[DFT-PBE] orthorhombic Hg2ZnSe2Cl2 (space group I2_12_12_1, no. 24): volume = 29.1 Å³ per atom